| compound | symmetry | case | functional | result |
|---|---|---|---|---|
| Cu3SbTe4 | I-42m | +3% biaxial strain in the (001) plane | r2SCAN | strain perpendicular to the (001) plane -3.683 % |
| NbYPb2O6 | C2/m, no. 12 | (001) in-plane biaxial strain of +2.4%, no out-of-plane cell relaxation | PBEsol | mean in-plane stress σ_∥ (positive = tensile) 6.999 GPa |